Experiment gives MnAl2O4 (Fd-3m) an ordered moment of 3.3 μB (spinel, for Mn, neutron diffraction). When manganese aluminate spinel is calculated with RPBE, the largest spin moment on one atom is 4.496 μB.